crystal, symmetry, method, formation energy [eV/atom]
In5GaPSb2As3, Cm, SevenNet-l3i5 (machine-learned potential), -0.21